DFT results

crystal; case; method; remark; result
OH-terminated amorphous InGaZnO4 (6.9 OH nm⁻²); "surface Zn atom (bonded to 4 O; 2.6 Å below the adsorbate-free surface's top heavy atom) beside intact adsorbed ZrCl4, coverage 0.86 per nm²"; PBEsol ΔSCF on r2SCAN+rVV10 geometries; "its lab check passed, but had no case like this; one small patch, and a learned potential made the glass; the surface is metastable, as it has a lower form; a bond of the surface opens"; Zn 2p3/2 core-level shift with respect to the substrate line -0.11 eV
hydroxylated wurtzite ZnO(0001) surface with 5.6 OH per nm² in bridge sites; "surface Zn atom (bonded to 5 O; 1.2 Å below the adsorbate-free surface's top heavy atom; one of 2 alike) beside reacted H2S (split into SH (on Zn) and H (on O)), coverage 0.92 per nm²"; r2SCAN ΔSCF on r2SCAN+rVV10 geometries; "its lab check passed, but had no case like this; the slab has an unscreened polarization field; the slab's own field lowers the top's lines by roughly 0.2 eV against the substrate's; other products may be lower"; "Zn 2p3/2 core-level shift with respect to the substrate line 0.22 eV; initial-state component of the Zn 2p3/2 binding energy shift with respect to the substrate line -0.14 eV"